{"formula": "surface reaction RhCl(CO)2* + Al* ⟶ Rh(CO)2* + AlCl* on the Rh(111) slab", "xc": "rev-vdW-DF2", "remark": "the saddle is only one stage's, and another may be higher; DFT didn't follow the whole path", "Rh-Cl bond length in the transition state (breaking bond) [Å]": 2.39, "d(Cl–Al) at the transition state for the incipient bond [Å]": 3.13, "transition-state imaginary-mode wavenumber with immobile slab atoms, sign dropped [cm⁻¹]": 84, "Bader charge on the adsorbate in the transition state (net) [e]": 0.61, "zero-point energy contribution to the forward activation barrier [eV]": -0.01}